Computed values

V$_2$PdAuS$_4$ (space group #164) was studied in LDA, where its calculated band gap equals 0.00 eV.
Within TASK, zircon-type yttrium orthovanadate is found to have a calculated band gap of 3.79 eV. In experiments on it, the optical gap is 4.0 eV (absorption edge, approximate).
Cs$_2$FeCdC$_6$N$_6$ (space group #225) was studied in M11, where its calculated band gap equals 10.07 eV.
Within PBEsol, Na$_3$Sc$_2$AlSb$_3$H$_3$ (space group #146) is found to have a calculated band gap of 0.39 eV.
Within HSE06, K2PtF6 (space group Fm-3m) is found to have a calculated band gap of 4.97 eV.
Within r²SCAN, Al$_3$P$_2$As (space group #156) (+0.75% strain applied along the [1$\bar{1}$00] axis) is found to have a calculated band gap of 1.66 eV.
Within HSE06, RhTeS2 (space group C2/m) is found to have a calculated band gap of 0.00 eV.
YRhC$_2$ (space group #38) was studied in HSE06, where its calculated band gap equals 0.00 eV.